According to r²SCAN, interstitial oxygen in amorphous indium gallium zinc oxide (In:Ga:Zn = 1:4:1) (q = -1, d(O–Ga) = 1.89, 2.05 Å, d(O–In) = 2.07 Å) (remark: a learned potential made the glass) has a q$_{Bader}$ of that O of -1.15 e.
At the r²SCAN level, a-Ga-Zn-O (Ga:Zn = 1:5) containing an O_i defect (total charge -1, r(O–Zn) = 1.96 Å, 2.06 Å, 2.23 Å) (remark: a learned potential made the glass) shows a q$_{Bader}$ of that O of -0.90 e.
At the r²SCAN level, a-In-Zn-O (In:Zn = 1:2) containing an O_i defect (total charge -1, r(O–Zn) = 1.89 Å, 1.98 Å, 2.11 Å) (remark: a learned potential made the glass) shows a q$_{Bader}$ of that O of -0.95 e.
According to r²SCAN, interstitial oxygen in amorphous indium gallium zinc oxide (In:Ga:Zn = 2:1:1) (charge -1, with O bonded to Zn at 2.05 Å, In at 2.18 Å, In at 2.20 Å, In at 2.25 Å) (remark: a learned potential made the glass) has a q$_{Bader}$ of that O of -1.14 e.
According to r²SCAN, interstitial O in amorphous InGaZnO4 (charge -1, with O bonded to Zn at 1.94 Å, Zn at 1.96 Å, Zn at 2.04 Å, Zn at 2.05 Å) (remark: a learned potential made the glass) has a q$_{Bader}$ of that O of -1.16 e.
According to r²SCAN, a-In-Zn-O (In:Zn = 5:1) containing an O_i defect (charge -1, with O bonded to In at 2.25 Å, In at 2.26 Å, In at 2.32 Å, In at 2.33 Å) (remark: a learned potential made the glass; a lower form of another sort isn't counted) has a q$_{Bader}$ of that O of -1.06 e.
According to r²SCAN, a-In-Zn-O (In:Zn = 2:1) containing an O_i defect (q = -1, d(O–Zn) = 1.98, 2.03 Å, d(O–In) = 2.16 Å) (remark: a learned potential made the glass) has a q$_{Bader}$ of that O of -0.97 e.
According to r²SCAN, interstitial oxygen in amorphous indium gallium zinc oxide (In:Ga:Zn = 2:1:3) (charge -1, with O bonded to Zn at 1.99 Å, In at 2.23 Å, In at 2.28 Å, In at 2.43 Å) (remark: a learned potential made the glass) has a q$_{Bader}$ of that O of -1.01 e.
At the r²SCAN level, a-Ga-Zn-O (Ga:Zn = 1:1) containing an O_i defect (q = -1, d(O–Ga) = 1.91, 1.97 Å, d(O–Zn) = 2.04 Å) (remark: a learned potential made the glass; a lower form of another sort isn't counted) shows a q$_{Bader}$ of that O of -1.07 e.
According to r²SCAN, interstitial O in amorphous In-Ga-Zn oxide (In:Ga:Zn = 10:1:1) (charge -1, with O bonded to In at 2.22 Å, In at 2.29 Å, In at 2.49 Å) (remark: a learned potential made the glass) has a q$_{Bader}$ of that O of -0.92 e.
According to r²SCAN, interstitial oxygen in amorphous indium gallium zinc oxide (In:Ga:Zn = 3:1:2) (charge -1, with O bonded to In at 2.26 Å, In at 2.30 Å) (remark: a learned potential made the glass; a lower form of another sort isn't counted; the holes would rather be in the valence band) has a q$_{Bader}$ of that O of -0.92 e.